Computed values

Formula  Space group  expt.  Theory  Formation energy per atom [eV atom⁻¹]
HfTaC$_2$  R-3m  -  r²SCAN  -0.93
Rb$_3$Mn$_2$Sb$_2$F$_{13}$  C2/m  -  r2SCAN+U  -2.81
ZrFe3CoP2  Amm2  -  r²SCAN  -0.66
AgHS  P41  -  r2SCANh  -0.17
PbS  R3m  PbS (galena, Fm-3m): formation enthalpy = -98.3 kJ/mol (298.15 K)  GGA-PBE  -0.45
LiCrB2O5  P-1  -  r2SCAN+U  -2.50
H$_3$B$_7$O$_6$S$_3$  R3  -  GGA-PBE  -1.31
CsZnSb  P6$_3$/mmc  -  r2SCAN+rVV10  -0.50
MnFeO3  R3  -  r2SCAN+U  -1.81
Ca$_4$GdO(BO$_3$)$_3$  Cm  -  r²SCAN  -3.22
Li$_6$OF$_4$  C2/m  -  r²SCAN  -2.74
NaCr2S4  C2/m  -  GGA-PBE  -0.82
Cs2PdI4Cl  Amm2  -  r2SCAN+rVV10  -1.13
NaYSi$_2$O$_4$(OH)$_4$  P2$_1$  -  r2SCAN+rVV10  -2.40
CaFe$_2$B$_2$  I4/mmm  -  GGA-PBE  -0.27
Ba$_2$CdBi$_2$  Ibam  -  r2SCAN+rVV10  -0.95